Simulation summary

* amorphous In-Ga-Zn-O (In:Ga:Zn = 2:1:1), O atom (bonded to 2 In and 1 Zn; 3.82 Å from the defect) at interstitial H (charge -1; as H on metal; nearest metals In at 1.9 Å, In at 1.9 Å, In at 2.9 Å, Zn at 3.3 Å and Ga at 3.4 Å): DFT (r2SCAN) (remark: not checked against measurements; a learned potential made the glass; usually not the lowest form at this charge; without the cell's charged background, about 0.2 eV higher per unit of positive charge; with the core hole its sign may differ) initial-state O 1s core-level binding energy shift relative to the O average in the defect-free film -0.21 eV, change in the atom's initial-state O 1s binding energy on introducing the defect 0.03 eV
* moly disilicide (space group I4/mmm), freestanding 0.59-nm-thick (101)-oriented thin film, 6 atomic layers, both faces Si-terminated and cut 0.99 Å above the next Mo layer, with 7.4 O atoms/nm² adsorbed in an ordered layer on the top face, 300 K, current along [010], by projection on atomic spheres: DFT (r2SCAN) layer-resolved ballistic conductance fraction (layer 6 from the top, Si plane) 4.3 %
* neutral B atom interacting with a neutral Ar atom in vacuum, lowest electronic state found, the interaction energy over the bare nuclei's repulsion: scalar-relativistic r²SCAN (remark: not checked against measurements) φ(r = 1.3 Å) 0.00777, φ(r = 1.4 Å) 0.00567, φ(r = 1.5 Å) 0.00424, φ(r = 1.6 Å) 0.00325, φ(r = 1.8 Å) 0.00198, φ(r = 2 Å) 0.00121
* amorphous ternary oxide containing indium and gallium in a mole ratio of 3 to 1, In atom (bonded to 5 O; to 6 O without the defect; 2.28 Å from the defect) at an O vacancy (charge 0; the missing O was bonded to 4 In; nearest metals In at 1.9 Å, In at 2.1 Å, In at 2.3 Å, In at 3.0 Å and Ga at 3.2 Å): LAK on r²SCAN geometries (remark: such values missed their lab check, which had only other elements; a learned potential made the glass; it may ionize in a larger cell) ¹¹⁵In nuclear quadrupole coupling constant (C_Q) 118 MHz